Simulation summary

| formula | system | functional | remark | isotropic part of the ⁴⁷Ti hyperfine tensor [MHz] |
|---|---|---|---|---|
| 2H-aluminum nitride | Ti-on-Al substitution (Ti_Al), charge -1, spin 1, about C3v symmetry, nucleus: Ti with 4 N at 2.07 to 2.22 Å, part of the defect and with the most spin | DD-PBE0 on HSE06 geometries | transition-metal guests' couplings missed their lab check; much of the isotropic part may be the PAW potential's error; the orbital term is left out, and may be large | 31.8 |